Relaxed structures from a DFT study of these cases:
- MoCl5 adsorbed on a full inhibitor layer of (dimethylamino)trimethylsilane (bound by SiMe3(NMe2) + H* → SiC3H9* + C2H7N; 3.1 per nm²) on hydroxylated monoclinic HfO2(-111), with 2.3 terminal OH and 2.3 bridging OH per nm²
- the reaction O-H* + MoCl5 → O-MoCl4* + HCl at a full inhibitor layer of (dimethylamino)trimethylsilane (bound by SiMe3(NMe2) + H* → SiC3H9* + C2H7N; 3.1 per nm²) on hydroxylated monoclinic HfO2(-111), with 2.3 terminal OH and 2.3 bridging OH per nm²
- the reaction MoCl5 → MoCl4* + Cl* at a full inhibitor layer of (dimethylamino)trimethylsilane (bound by SiMe3(NMe2) + H* → SiC3H9* + C2H7N; 3.1 per nm²) on hydroxylated monoclinic HfO2(-111), with 2.3 terminal OH and 2.3 bridging OH per nm²
- the reaction O-[C3H9Si]* + MoCl5 → O-MoCl4* + [C3H9Si]Cl at a full inhibitor layer of (dimethylamino)trimethylsilane (bound by SiMe3(NMe2) + H* → SiC3H9* + C2H7N; 3.1 per nm²) on hydroxylated monoclinic HfO2(-111), with 2.3 terminal OH and 2.3 bridging OH per nm²
- MoCl5 adsorbed on a full inhibitor layer of (dimethylamino)trimethylsilane (bound by SiMe3(NMe2) + H* → SiC3H9* + C2H7N; 3.1 per nm²), less one molecule per cell, on hydroxylated monoclinic HfO2(-111), with 2.3 terminal OH and 2.3 bridging OH per nm²
- the reaction O-H* + MoCl5 → O-MoCl4* + HCl at a full inhibitor layer of (dimethylamino)trimethylsilane (bound by SiMe3(NMe2) + H* → SiC3H9* + C2H7N; 3.1 per nm²), less one molecule per cell, on hydroxylated monoclinic HfO2(-111), with 2.3 terminal OH and 2.3 bridging OH per nm²
- the reaction O-[C3H9Si]* + MoCl5 → O-MoCl4* + [C3H9Si]Cl at a full inhibitor layer of (dimethylamino)trimethylsilane (bound by SiMe3(NMe2) + H* → SiC3H9* + C2H7N; 3.1 per nm²), less one molecule per cell, on hydroxylated monoclinic HfO2(-111), with 2.3 terminal OH and 2.3 bridging OH per nm²

They can include metastable forms and reference structures, such as a clean host or a free molecule. Learned potentials proposed many of the starting structures, and made any amorphous part.

A slab (C9Cl5H36Hf36MoO78Si3, net moment 1 μB), relaxed in r2SCAN+rVV10 with the first 45 atoms held:
168
Lattice="11.8704 0 0 -4.9449 11.0328 0 0 0 30" pbc="T T F"
H 5.751 0.775 6.004
H 0.148 4.439 6
H 6.411 8.122 6.001
O 6.536 0.742 6.556
O 0.933 4.409 6.553
O 7.196 8.091 6.554
H 7.313 2.317 6.789
H 1.708 5.995 6.787
H -3.897 9.674 6.787
O 7.827 3.063 7.194
O 2.221 6.74 7.193
O -3.384 10.418 7.194
O 10.59 0.437 7.717
O 4.985 4.115 7.717
O -0.62 7.793 7.717
O 4.18 0.523 7.891
O -1.425 4.201 7.891
O 4.84 7.878 7.891
O 1.743 1.992 8.309
Hf 9.5 2.307 8.263
O 8.008 5.67 8.308
Hf 3.895 5.984 8.263
O 2.403 9.348 8.307
Hf -1.71 9.662 8.263
Hf 6.26 0.164 8.485
O 8.253 0.694 8.528
Hf 3.756 2.563 8.468
Hf 0.655 3.841 8.484
O 2.648 4.372 8.528
Hf -1.849 6.241 8.467
Hf 6.92 7.519 8.484
O -2.957 8.05 8.527
Hf 4.416 9.918 8.467
Hf 0.508 0.409 8.787
Hf 6.774 4.087 8.787
Hf 1.168 7.764 8.787
O 5.817 2.115 9.188
O 0.213 5.793 9.187
O 6.478 9.47 9.187
O -0.555 2.245 9.378
O 5.71 5.923 9.378
O 0.105 9.6 9.378
O 8.502 3.201 9.729
O 2.897 6.879 9.728
O -2.708 10.556 9.728
O 3.708 2.795 10.436
O -1.888 6.482 10.441
O 4.367 10.136 10.421
O 6.615 0.146 10.78
O 1.026 3.859 10.797
O 7.281 7.505 10.797
O 0.203 0.304 10.945
O 6.466 3.987 10.946
O 0.867 7.646 10.951
Hf 5.49 1.981 11.3
Hf -0.123 5.664 11.299
Hf 6.162 9.332 11.286
Hf -0.262 2.301 11.54
O -1.396 4.094 11.521
Hf 0.389 9.639 11.549
O 4.216 0.411 11.56
Hf 5.995 5.969 11.573
O 4.877 7.764 11.561
O 9.652 1.679 11.726
Hf 8.511 3.501 11.743
O 4.018 5.359 11.71
Hf 2.922 7.178 11.748
O -1.572 9.027 11.71
Hf -2.699 10.849 11.747
Hf 8.361 0.124 11.962
Hf 2.773 3.787 12.001
Hf -2.845 7.476 12.016
O 1.784 1.811 12.325
O 8.034 5.49 12.33
O 2.434 9.144 12.34
O 7.24 1.956 12.48
O -3.972 9.301 12.503
O 1.624 5.64 12.574
O 5.148 10.256 12.828
O 4.532 2.954 12.873
O -1.078 6.586 12.907
O -0.185 2.782 13.536
O 5.985 6.3 13.613
O 0.408 9.982 13.565
O 8.853 3.537 13.881
O 3.277 7.192 13.941
O -2.346 10.894 13.882
O 8.024 0.022 14.054
O 2.473 3.702 14.126
O -3.182 7.372 14.126
Hf 1.499 1.701 14.447
Hf 7.768 5.366 14.447
O 0.194 0.167 14.54
Hf 2.146 9.073 14.463
Hf 1.991 5.673 14.723
O 5.618 1.387 14.8
Hf 7.618 1.948 14.779
O 6.527 3.774 14.815
O 0.908 7.494 14.85
Hf -3.576 9.386 14.803
Hf 5.158 10.626 14.764
Hf 4.533 3.159 14.87
Hf -1.116 6.907 14.879
O 6.322 8.807 14.964
Hf -1.243 3.489 15.052
O 0.092 5.11 15.077
Hf -0.601 10.822 15.073
Hf 5.056 7.268 15.15
O 9.717 1.587 15.286
O -1.504 8.905 15.338
O 3.266 1.629 15.536
O -2.335 5.304 15.53
O 3.919 9.084 15.473
O 3.949 5.217 15.605
O 0.375 2.53 16.05
O 6.786 6.302 16.046
O 1.114 10.041 16.106
H 1.619 10.782 16.502
O 7.442 1.477 16.719
O -3.601 10.016 16.671
H 0.897 2.878 16.798
H 6.666 5.813 16.869
O 2.029 5.915 16.997
H -0.242 7.812 17.299
H -0.503 6.045 17.449
Cl 5.412 3.797 17.579
H 5.221 10.888 17.573
H 10.325 2.768 17.674
Mo 3.43 5.204 17.729
Cl 4.673 7.299 17.743
C -0.769 7.026 17.85
H -1.847 7.177 17.771
H 3.683 10.032 17.816
H 8.896 3.828 17.886
H 3.625 0.47 17.965
Si 8.28 1.428 18.131
Cl 2.379 3.158 18.148
H -0.895 9.774 18.067
C 9.404 2.928 18.248
C 4.303 10.857 18.175
H 0.204 1.246 18.272
Si -3.362 10.193 18.279
C -1.531 10.558 18.485
H 8.319 7.721 18.821
H 2.091 7.867 18.927
H 6.795 8.598 18.854
C 0.614 0.578 19.03
C 7.854 8.66 19.121
H 4.617 10.604 19.19
H 9.728 3.136 19.271
H 6.322 0.63 19.402
H -1.231 10.721 19.524
H 11.65 0.199 19.622
C 7.087 1.397 19.563
Si -0.165 7.072 19.636
H 1.097 9.141 19.628
H 1.241 1.177 19.692
H 6.57 2.348 19.696
C 1.387 8.089 19.728
Cl 3.622 5.403 19.999
Cl 0.162 5.088 20.164
H 7.905 8.737 20.209
H 7.605 1.159 20.496
H 1.901 7.969 20.682
H -1.644 8.729 20.739
H -2.285 7.089 20.924
C -1.374 7.686 20.902
H -0.898 7.608 21.883

A slab (C6Cl4H27Hf36MoO78Si2, net moment 1 μB), relaxed in r2SCAN+rVV10 with the first 45 atoms held:
154
Lattice="11.8704 0 0 -4.9449 11.0328 0 0 0 30" pbc="T T F"
H 5.751 0.775 6.004
H 0.148 4.439 6
H 6.411 8.122 6.001
O 6.536 0.742 6.556
O 0.933 4.409 6.553
O 7.196 8.091 6.554
H 7.313 2.317 6.789
H 1.708 5.995 6.787
H -3.897 9.674 6.787
O 7.827 3.063 7.194
O 2.221 6.74 7.193
O -3.384 10.418 7.194
O 10.59 0.437 7.717
O 4.985 4.115 7.717
O -0.62 7.793 7.717
O 4.18 0.523 7.891
O -1.425 4.201 7.891
O 4.84 7.878 7.891
O 1.743 1.992 8.309
Hf 9.5 2.307 8.263
O 8.008 5.67 8.308
Hf 3.895 5.984 8.263
O 2.403 9.348 8.307
Hf -1.71 9.662 8.263
Hf 6.26 0.164 8.485
O 8.253 0.694 8.528
Hf 3.756 2.563 8.468
Hf 0.655 3.841 8.484
O 2.648 4.372 8.528
Hf -1.849 6.241 8.467
Hf 6.92 7.519 8.484
O -2.957 8.05 8.527
Hf 4.416 9.918 8.467
Hf 0.508 0.409 8.787
Hf 6.774 4.087 8.787
Hf 1.168 7.764 8.787
O 5.817 2.115 9.188
O 0.213 5.793 9.187
O 6.478 9.47 9.187
O -0.555 2.245 9.378
O 5.71 5.923 9.378
O 0.105 9.6 9.378
O 8.502 3.201 9.729
O 2.897 6.879 9.728
O -2.708 10.556 9.728
O 3.708 2.786 10.438
O -1.893 6.474 10.435
O 4.365 10.132 10.425
O 6.617 0.15 10.783
O 1.026 3.851 10.796
O 7.274 7.501 10.793
O 0.203 0.306 10.942
O 6.465 3.984 10.946
O 0.866 7.646 10.949
Hf 5.491 1.979 11.303
Hf -0.12 5.66 11.288
Hf 6.16 9.334 11.289
Hf -0.264 2.296 11.541
O -1.394 4.095 11.534
O 4.218 0.411 11.569
Hf 5.991 5.965 11.577
O 4.881 7.764 11.581
Hf 0.391 9.64 11.552
O 9.646 1.684 11.715
Hf 8.51 3.502 11.744
O 4.014 5.355 11.7
Hf 2.922 7.177 11.746
O -1.571 9.025 11.707
Hf -2.696 10.843 11.751
Hf 8.365 0.125 11.968
Hf 2.774 3.781 12
Hf -2.855 7.478 12.001
O 1.781 1.799 12.335
O 8.027 5.49 12.332
O 2.437 9.143 12.336
O 7.239 1.957 12.491
O -3.972 9.303 12.489
O 1.623 5.638 12.56
O 5.175 10.289 12.837
O 4.541 2.961 12.882
O -1.082 6.594 12.878
O -0.198 2.745 13.543
O 5.964 6.251 13.623
O 0.407 9.985 13.567
O 8.835 3.545 13.886
O 3.278 7.183 13.935
O -2.354 10.879 13.907
O 8.026 0.011 14.052
O 2.463 3.697 14.113
O -3.188 7.363 14.11
Hf 1.493 1.693 14.458
Hf 7.757 5.359 14.457
Hf 2.149 9.068 14.46
O 0.218 0.135 14.686
Hf 1.986 5.667 14.707
O 5.612 1.39 14.823
Hf 7.616 1.939 14.782
Hf -1.115 6.901 14.831
O 0.904 7.489 14.833
Hf -3.577 9.345 14.827
Hf 5.161 10.61 14.785
Hf 4.523 3.167 14.879
O 6.527 3.764 14.893
O 6.308 8.77 14.907
O 0.078 5.11 15.036
Hf -1.249 3.49 15.053
Hf -0.592 10.818 15.09
Hf 5.043 7.246 15.159
O 9.714 1.592 15.258
O -1.477 8.885 15.333
O 3.253 1.643 15.542
O -2.333 5.321 15.526
O 3.92 9.072 15.484
O 3.909 5.207 15.626
O 0.371 2.547 16.05
O 6.766 6.285 16.062
O 1.157 10.045 16.078
H 1.666 10.782 16.485
O 7.494 1.393 16.715
H 0.873 2.85 16.832
O -3.611 9.665 16.762
H 6.616 5.774 16.867
O 1.945 5.93 16.959
H 10.633 0.351 17.409
H 4.373 10.176 17.622
H 10.325 3.059 17.66
Cl 5.273 3.823 17.708
H 8.752 3.915 17.688
H -0.465 10.17 17.697
H 3.37 0.559 17.761
Mo 3.298 5.245 17.777
Cl 4.638 7.274 17.77
H -1.236 7.556 17.786
H -2.911 6.976 17.909
C 9.747 0.078 17.998
Si 8.459 1.442 18.046
C 9.336 3.107 18.138
Si -2.802 9.452 18.171
C -1.33 10.618 18.199
Cl 2.207 3.204 18.281
C -2.186 7.684 18.318
H 5.172 10.887 19.002
H 9.538 3.406 19.17
H -0.991 10.827 19.217
H -2 7.403 19.358
H 6.877 0.219 19.484
C 7.379 1.189 19.541
H 6.606 1.957 19.608
H 7.033 9.234 19.563
C -3.937 9.852 19.591
H -4.247 10.899 19.55
Cl 3.164 5.65 20.02
H 7.961 1.206 20.465
H -3.444 9.686 20.551
